First-principles data

formula  space group  case  theory  remark  specific surface energy [J m⁻²]
AsGeNiZr(100) slab  P4/nmm  slab thickness = 3.7 Å  MACE-MPA-0 (machine-learned potential)  -  1.19
In2NTi2(10-11) slab  R-3m  slab thickness = 5.4 Å  DFT (r2SCAN)  -  1.64
ScZr5Rh6  Cmmm  (010) surface, 20.7 Å film  DFT (PBEsol)  -  1.64
Ba2LaRh(101) slab  P4/nmm  slab thickness = 8.0 Å  PET-MAD-S 1.6 (machine-learned potential)  -  0.52
Ga2LaPdPt(100) slab  P4/nmm  slab thickness = 4.3 Å  mBEEF  doubtful: it includes the strain energy of another functional's geometry  1.10
Fe2Ir3Zn(110) slab  P4/mmm  slab thickness = 3.8 Å  DFT (LDA)  doubtful: it includes the strain energy of another functional's geometry  3.58
ordered Mg0.5Hg0.5Se(110) slab  I-42d  slab thickness = 6.4 Å  hybrid DFT (HSE06)  -  0.34
Cd2HgTe3(010) slab  Imm2  slab thickness = 20.7 Å  DFT (LDA)  doubtful: it includes the strain energy of another functional's geometry  0.33
AgSe2Y(11-20) slab  P-3m1  slab thickness = 16.1 Å  hybrid DFT (HSE06)  -  0.59
Ba2IrO4  I4/mmm  (100) surface, 4.0 Å film  hybrid DFT (HSE06)  doubtful: it includes the strain energy of another functional's geometry  0.74
ordered In0.5Ga0.5As(010) slab  Pmc21  slab thickness = 14.4 Å  DFT (r2SCAN)  -  0.57
GeNiV(001) slab  Pnma  slab thickness = 7.0 Å  DFT (PBEsol)  -  2.34
Ba4Ca3Sr2(010) slab  C2/m  slab thickness = 4.7 Å  hybrid DFT (HSE06)  doubtful: it includes the strain energy of another functional's geometry  0.34
BiCl6CoRb(11-20) slab  P312  slab thickness = 13.4 Å  DFT (PBEsol)  doubtful: the cell isn't fully relaxed  0.12
AuNiY(001) slab  P21/c  slab thickness = 6.8 Å  MACE-MPA-0 (machine-learned potential)  -  1.23
GaMg4Sn(101) slab  P4/mmm  slab thickness = 15.2 Å  SevenNet-l3i5 (machine-learned potential)  -  0.42